| compound | system | functional | bond length from Ti to Cl [Å] | bond length from Ti to oxo [Å] | shortest bond length from Ti to water [Å] | longest bond length from Ti to water [Å] |
|---|---|---|---|---|---|---|
| [TiOCl(H<sub>2</sub>O)<sub>4</sub>]+ (solvent: water) | distorted octahedral, singlet | B3LYP-D4/C-PCM with no outer waters | 2.333 | 1.623 | 2.095 | 2.407 |